[DFT (LDA)] Lu-doped layered hexagonal Ga0.75Sc0.25N (4.17% of cation sites, layers held flat), cell and ions relaxed to zero stress, single Ga34Sc12Lu2N48 SQS cell (remark: not checked against measurements): E − Ewz = 222.2 meV per formula unit
[LAK on r²SCAN geometries] amorphous In-Ga-Zn oxide (In:Ga:Zn = 1:4:1), Ga atom (neighbours O at 1.84, 1.86 and 1.86 Å; nearest metal Ga at 2.90 Å; 1.81 Å from the defect) with the most spin in its sphere at an O vacancy (charge +1; the missing O was bonded to 1 In and 2 Ga; nearest metals Ga at 1.5 Å, Ga at 1.8 Å, In at 2.2 Å, Ga at 3.4 Å and In at 3.4 Å) (remark: a learned potential made the glass; this form is never the stable one in HSE06): atomic s spin population ρs in the PAW sphere = 0.048 electrons, p-electron spin moment of the atom within its PAW sphere = 0.077 electrons, spin-up minus spin-down d occupation in the atom's PAW sphere = 0.017 electrons
[RPBE ΔSCF on r²SCAN+rVV10 geometries] bare (110) face of RuAl, Cr atom (in C5CrO5; bonded to 5 C and O, and to 2 Al of the surface) of reacted Cr(CO)6 (split into C5CrO5 (on Al and Ru) and CO (on Al and Ru)), θ = 1.00 nm⁻² (remark: not checked against measurements; other products may be lower; less sure for a transition metal in a compound): Cr 2p3/2 CLS relative to Cr coordinated to 6 C in an isolated Cr(CO)6 molecule, with the pre-adsorption surface work function added = -3.12 eV
[ωB97X-D3(BJ)] gaseous SeHPh⁺, doublet, cation of: hydrido(phenyl)selenium: Se Hirshfeld charge = 0.40 e, q_Hirshfeld(terminal H on central Se) = 0.10 e, Hirshfeld charge on the phenyl ligand = 0.50 e, Hirshfeld spin density on Se = 0.51, spin population (Hirshfeld) of the terminal hydrogen attached to the central selenium = 0.01, Hirshfeld spin population on the phenyl ligand = 0.48
[r²SCAN-D4//ωB97X-D3(BJ)] the gas-phase dissociation SiF2(NEtMe) → SiF(NEtMe) + F (remark: not checked against measurements): BDE(0 K) = 4.72 eV
[DD-r²SCAN] wurtzite gallium(III) nitride, W interstitial, spin state with total moment 0 μB for defect charge +4 and 1 μB for defect charge +3, metastable form of the defect at charge +3: total mass-weighted distortion ΔQ (+4/+3) = 3.38 amu^½ Å, maximum atomic displacement between charge states +4 and +3 = 0.17 Å
[ωB97M(2)//PBE0-D3(BJ)] gas-phase reaction Ta(OtBu)5 → Ta(OtBu)4 + OtBu (remark: not checked against measurements): bond dissociation enthalpy at 298 K = 427.5 kJ mol⁻¹
[DFT-HSE06] ZrO2 (Pca21), As on O's site, on the 4a site with 3 Zr + 1 O neighbours at a mean 2.23 Å: As–Zr nearest-neighbour bond length for charge -1 = 2.43 Å, off-center distance of the As dopant, charge state -1 = 0.66 Å
[rev-vdW-DF2] Rh_3 on F-terminated Si(100)-(2×1), one F per dimer atom, putative global minimum, including any reaction with the surface (remark: the same calculation in r2SCAN+rVV10 missed its lab check; may include a change of the surface itself; an atom lies within the surface; it reacts with the surface, and a lower structure may well be missing): E/atom above the bulk metal = 0.48 eV, binding energy per atom relative to free atoms (positive = bound) = 5.63 eV
[harmonic transition-state theory on r²SCAN+rVV10//rev-vdW-DF2] breakdown of CH3OH already adsorbed on rhodium (111) into CH3* and OH* (remark: the same calculation in rev-vdW-DF2 missed its lab check on barriers; the slab's lower magnetic state isn't used): base-10 logarithm of the forward reaction rate constant in s⁻¹ at 200 °C = -6.7, base-10 logarithm of the forward reaction rate constant in s⁻¹ at 300 °C = -3.3, base-10 logarithm of the forward reaction rate constant in s⁻¹ at 400 °C = -0.9, log10 of the backward rate constant in site⁻¹ s⁻¹ at 300 °C and unit coverages = -7.6, log10 of the reaction probability per incident gas molecule at 300 °C = -12.5
[PBE0-D4//rev-vdW-DF2] sublimation 1/2 Ga2(NHtBu)2Cl4(s) → GaC4Cl2H10N(g), molecular solid, space group: P21/c, formula units per primitive cell: 2 (remark: the same calculation in rev-vdW-DF2 missed its lab check on differences between like compounds): electronic sublimation energy (no vibrational corrections) = 185.0 kJ mol⁻¹, latent heat of sublimation at 298 K = 178.3 kJ mol⁻¹
[scalar-relativistic CCSD(T)] isolated neutral Li–Lu diatomic system, lowest state found, referenced to the free atoms (remark: not checked against measurements): E_int at R = 0.125 Å = 9024.7 eV, E_int at R = 0.15 Å = 6459.8 eV, E_int at R = 0.2 Å = 3580.2 eV, E_int at R = 0.25 Å = 2159.5 eV, E_int at R = 0.3 Å = 1398.8 eV, E_int at R = 0.35 Å = 952.7 eV